First-principles data

When a-As-Se-Te-Sb (33 at.% Se, 22 at.% Te and 6 at.% Sb, balance As) is calculated with HSE (remark: a learned potential made the glass), the calculated Eg excluding tail states is 1.67 eV.
When amorphous germanium tantalum oxide (Ta/(Ge+Ta) = 0.45) is calculated with r²SCAN (remark: a learned potential made the glass), the static relative permittivity is 12.3.
We ran r2SCAN with HSE06's shift on a-HfAlON (32.1 at.% Hf, 4.8 at.% Al, 46.7 at.% O and 16.4 at.% N) (remark: a learned potential made the glass) and found that its calculated Eg (Tauc) is 3.88 eV and its index of refraction at 633 nm is 2.267.
When a-Ge-Te-Si-Se (23 at.% Te, 21 at.% Si and 12 at.% Se, balance Ge) is calculated with r2SCAN with HSE06's shift (remark: a learned potential made the glass; this method failed a lab check: Tauc gap, between like materials), the calculated Eg (Tauc) is 0.677 eV.
We ran r²SCAN on amorphous Si59Sr24B17 oxynitride with 54% N (remark: a learned potential made the glass) and found that its static relative permittivity is 8.68.
We ran r2SCAN with HSE06's shift on amorphous Zr14.5La13Hf10.7O45.1N16.7 (remark: a learned potential made the glass) and found that its calculated Eg (Tauc) is 3.42 eV and its index of refraction at 633 nm is 2.315.
When a-ZrHfON (18.4 at.% Zr, 16.3 at.% Hf, 56.8 at.% O and 8.5 at.% N) is calculated with r2SCAN+rVV10 (remark: a learned potential made the glass), the mass density is 7.592 g/cc, the elastic modulus is 160 GPa, the mean cationic coordination number ⟨CN⟩ is 6.44, the average bond length is 2.135 Å and the formation energy is -3.41 eV/atom.
When a-As-Te-Ge-S (26 at.% Te, 24 at.% Ge and 20 at.% S, balance As) is calculated with r2SCAN+rVV10 (remark: a learned potential made the glass), the mass density is 4.559 g/cc, the elastic modulus is 22.5 GPa, the average CN is 2.79, the average bond length is 2.489 Å and the formation energy is -0.00700 eV/atom.
We ran r2SCAN+rVV10 on amorphous Si58Al37Y5 oxide (remark: a learned potential made the glass) and found that its mass density is 2.592 g/cc, its elastic modulus is 85.5 GPa, its mean cationic coordination number ⟨CN⟩ is 4.22, its average bond length is 1.737 Å and its formation energy is -3.06 eV/atom.
When amorphous Co40Fe28B27Nb5 is calculated with r²SCAN (remark: a learned potential made the glass), the mass density is 7.805 g/cc, the average CN is 11.9, the average bond length is 2.416 Å and the formation energy is -0.0371 eV/atom.
When a-Se-As-Sb (31 at.% As and 15 at.% Sb, balance Se) is calculated with r2SCAN with HSE06's shift (remark: a learned potential made the glass), the index of refraction at 1550 nm is 3.124.
We ran r2SCAN with HSE06's shift on a-S-Te-Ge (35 at.% Te and 19 at.% Ge, balance S) (remark: a learned potential made the glass) and found that its index of refraction at 1550 nm is 2.977.
We ran r²SCAN on amorphous Si54N31C15 at 2.552 g/cm³ (remark: a learned potential made the glass) and found that its static relative permittivity is 12.3.
When amorphous aluminum niobium hafnium scandium oxide (Nb/(Al+Nb+Hf+Sc) = 0.28, Hf/(Al+Nb+Hf+Sc) = 0.25, Sc/(Al+Nb+Hf+Sc) = 0.07) is calculated with r2SCAN with HSE06's shift (remark: a learned potential made the glass), the calculated Eg (Tauc) is 4.57 eV and the index of refraction at 633 nm is 1.969.
We ran r2SCAN with HSE06's shift on amorphous Sn5Se83S12 (remark: a learned potential made the glass; this method failed a lab check: Tauc gap, between like materials) and found that its calculated Eg (Tauc) is 1.40 eV.
When Fe-P-Co amorphous alloy (22 at.% P and 20 at.% Co, balance Fe) is calculated with r²SCAN (remark: a learned potential made the glass), the mass density is 7.318 g/cc, the average CN is 12.3, the average bond length is 2.540 Å and the formation energy is -0.149 eV/atom.
When amorphous zirconium strontium oxide (Sr/(Zr+Sr) = 0.4) is calculated with r2SCAN+rVV10 (remark: a learned potential made the glass), the mass density is 4.966 g/cc, the elastic modulus is 95.8 GPa, the mean cationic coordination number ⟨CN⟩ is 6.33, the average bond length is 2.313 Å and the formation energy is -3.53 eV/atom.
When a-SiMgON (28.1 at.% Si, 16.5 at.% Mg, 20.5 at.% O and 34.9 at.% N) is calculated with r2SCAN+rVV10 (remark: a learned potential made the glass), the mass density is 2.898 g/cc, the elastic modulus is 171 GPa, the mean cationic coordination number ⟨CN⟩ is 4.28, the average bond length is 1.875 Å and the formation energy is -1.78 eV/atom.
When amorphous Si49B21Al15Zn15 oxide is calculated with r²SCAN (remark: a learned potential made the glass), the static relative permittivity is 5.16.
When amorphous aluminum strontium titanium hafnium oxide (Sr/(Al+Sr+Ti+Hf) = 0.34, Ti/(Al+Sr+Ti+Hf) = 0.16, Hf/(Al+Sr+Ti+Hf) = 0.08) is calculated with r2SCAN with HSE06's shift (remark: a learned potential made the glass), the calculated Eg (Tauc) is 4.83 eV and the index of refraction at 633 nm is 1.805.
We ran r2SCAN+rVV10 on amorphous Si84B16 oxynitride with 52% N (remark: a learned potential made the glass) and found that its mass density is 2.677 g/cc, its elastic modulus is 153 GPa, its mean cationic coordination number ⟨CN⟩ is 3.83, its average bond length is 1.660 Å and its formation energy is -1.80 eV/atom.
When amorphous indium tin magnesium oxide (Sn/(In+Sn+Mg) = 0.31, Mg/(In+Sn+Mg) = 0.26) is calculated with r²SCAN (remark: a learned potential made the glass), the static relative permittivity is 14.6.
When a-Se-Ge-S (31 at.% Ge and 12 at.% S, balance Se) is calculated with r2SCAN with HSE06's shift (remark: a learned potential made the glass; this method failed a lab check: Tauc gap, between like materials), the calculated Eg (Tauc) is 1.74 eV.
We ran r2SCAN+rVV10 on amorphous Si50Na23P21Ba6 oxide (remark: a learned potential made the glass) and found that its mass density is 2.600 g/cc, its elastic modulus is 44.2 GPa, its mean cationic coordination number ⟨CN⟩ is 4.40, its average bond length is 1.915 Å and its formation energy is -2.77 eV/atom.
We ran r2SCAN with HSE06's shift on amorphous Ti43Al28Hf15Si14 oxide (remark: a learned potential made the glass) and found that its calculated Eg (Tauc) is 4.27 eV and its index of refraction at 633 nm is 2.007.
We ran r2SCAN with HSE06's shift on a-Ge-Te-As (32 at.% Te and 20 at.% As, balance Ge) (remark: a learned potential made the glass) and found that its index of refraction at 1550 nm is 4.633.
We ran r2SCAN+rVV10 on amorphous Si61Y39 oxynitride with 14% N (remark: a learned potential made the glass) and found that its mass density is 3.724 g/cc, its elastic modulus is 101 GPa, its mean cationic coordination number ⟨CN⟩ is 5.00, its average bond length is 1.999 Å and its formation energy is -3.03 eV/atom.
When amorphous tin gallium hafnium oxide (Ga/(Sn+Ga+Hf) = 0.16, Hf/(Sn+Ga+Hf) = 0.14) is calculated with r2SCAN with HSE06's shift (remark: a learned potential made the glass), the index of refraction at 633 nm is 2.059.
When a-IGZO (In:Ga:Zn = 56:24:20) is calculated with r²SCAN (remark: a learned potential made the glass), the static relative permittivity is 15.7.
When amorphous Ge27As23Se44S6 is calculated with r2SCAN with HSE06's shift (remark: a learned potential made the glass), the index of refraction at 1550 nm is 2.857.
When amorphous Hf50Zr50 oxynitride with 25% N is calculated with r2SCAN+rVV10 (remark: a learned potential made the glass), the mass density is 7.673 g/cc, the elastic modulus is 135 GPa, the mean cationic coordination number ⟨CN⟩ is 6.15, the average bond length is 2.133 Å and the formation energy is -3.16 eV/atom.
When amorphous tin indium silicon oxide (Sn0.78In0.17Si0.05O1.915) is calculated with r2SCAN with HSE06's shift (remark: a learned potential made the glass), the calculated Eg (Tauc) is 2.22 eV and the index of refraction at 633 nm is 2.060.